DFT results

Compound & Space group & System & Method & Calculated smallest direct gap [eV] \\
\hline
Ga$_{2}$CdGeO$_{6}$(001) slab & #15 & 7.9 Å thick & HSE & 2.710 \\
PbSbO$_{2}$I & - & film with its surfaces parallel to the (110) planes, thickness ≈ 11 Å, indices referred to the ordered cell & HSE & 3.295 \\
AlFe$_{4}$VSi$_{2}$ & #166 & - & HSE & 1.703 \\
Ga$_{2}$In$_{2}$N$_{3}$As(010) slab & #8 & 8.5 Å thick & rMS-RPBEl & 0.364 \\
Fr5Br2I3 & C2/m & - & HSE & 4.475 \\
BiCaO$_{2}$I & #63 & - & HSE12 & 4.446 \\
rhombohedral NaN$_{3}$ & - & - & HSE03 & 5.678 \\
Ag$_{3}$BrI$_{2}$ & #44 & - & r2SCAN+D4 & 1.679 \\